{"formula": "Cs2KInCl6", "sg": "#148", "xc": "PET-OMAD-S (machine-learned potential)", "remark": "doubtful: the cell and its end members may not have kept one structure", "excess enthalpy over a mechanical mixture of R-3 K3InCl6 and R-3 Cs3InCl6 [meV atom⁻¹]": -20.62}